Simulation summary

| Compound | Symmetry | Method | Remark | E_mix (ref. BaI2 and BaBr2, both Fm-3m) [meV atom⁻¹] |
|---|---|---|---|---|
| BaIBr | F-43m, cubic | LAK | doubtful: it includes the strain energy of another functional's geometry | 29.82 |